Within hybrid DFT (HSE06), magnesium orthosilicate (I-42d) is found to have a calculated bandgap energy of 6.20 eV. In the lab, Mg2SiO4 (forsterite, Pnma) shows a band gap of 7.8 eV. Within hybrid DFT (HSE06), LiScMg2Sn2 (P-4m2) is found to have a calculated smallest direct band-gap energy E_g,dir of 1.69 eV. rocksalt lanthanum monotelluride was studied in DFT (r2SCAN), where its ρ_ph(300 K) along the best-conducting direction (r2SCAN) equals 29.60 μΩ·cm. Within DFT (r2SCAN), W4Ir (I4/m) is found to have a mean atomic volume of 15.7 Å³/atom.